First-principles data

thermal-mode ALD Mo on Mo(110) (precursor: Mo(C6H6)(CO)3, co-reactant: CH3CH2OH), doses: 10 Pa for 2 s then 100 Pa for 10 s, with 5 s purges | a mean-field microkinetic model on rev-vdW-DF2 (worse than guessing on published processes) (remark: this model missed its lab check; the model has no sink for the precursor's carbon, so any that stays limits growth; no growth of Mo, with solid C favoured; that may be false, as this functional puts deposition too far uphill) | net per-cycle Mo growth at 300 °C: 0.00 atoms/nm²